First-principles data

Crystal  Symmetry  System  experiment  Method  Remark  Result
YNbO4(010)  P2/c  10.8-Å-thick slab  -  PBE0@PBE  -  ionization potential (IP) 8.65 eV
GeO2  P43212  (100) surface, 10.0 Å film  -  GGA-PBEsol  -  nearest-neighbor distance averaged over all atoms 1.770 Å; extent of the slab's atomic coordinates along the surface normal 7.253 Å; minimum interatomic distance 1.757 Å
TiV3O8  C2/m  -  -  CHGNet 0.3.0 (machine-learned potential)  -  average volume per atom 10.4 Å³ per atom
A15 Cr3Ir  -  Au_Ir defect, 25% Au doping  -  GGA-PBE  doubtful  unit cell dimension a 4.671 Å; mean dopant-site bond length (CN = 12) 2.675 Å; relative change in volume per atom 1.720 %
InGaP2  Pmc2_1  -  -  PBE+D3  -  formation energy per atom -0.34 eV atom⁻¹
KLaTi2O6  Amm2  F_O defect (site 2 of 3), 8.33% F doping  -  PBEsol+U  doubtful: the moment doesn't fit the electron count, so bands are partly filled on this k-mesh  cell spin magnetic moment 0.750 Bohr magnetons; largest atomic spin magnetic moment 0.208 Bohr magnetons
NaCl-type SrO  -  -  a = 5.16 Å (rocksalt, 298 K), density = 5.1 g/cm³ (rock-salt)  GGA-PBEsol  -  unit cell dimension a 5.134 Å; volumetric mass density 5.086 g/cm^3; nearest-neighbor distance averaged over all atoms 2.567 Å; minimum interatomic distance 2.567 Å
W2Mo2S5Se3  Pm  neutral S_Mo defect (next to 5 S and 1 Se), 24-atom supercell, referenced to the pure elements  -  rev-vdW-DF2  doubtful: it includes the strain energy of another functional's geometry  formation energy 5.68 eV
BiSbSeTe2  P21/m  sheet, 1 layer  -  HSE06@PBE  -  calculated band gap 1.29 eV
InGaSe2  P-3m1  two-dimensional structure, layer count 1  -  PBE0@PBE  -  calculated band gap 3.04 eV
Co2Ag(110)  I4/mmm  5.7-Å-thick slab  -  EAM (force field)  -  specific surface energy 1.45 J/m2
Zn2PI  R3m  -  -  PBE+D3(BJ)  -  unit cell dimension a 4.044 Å; c 21.30 Å; volumetric mass density 4.768 g/cm^3; nearest-neighbor distance averaged over all atoms 2.403 Å; average interlayer distance d 7.099 Å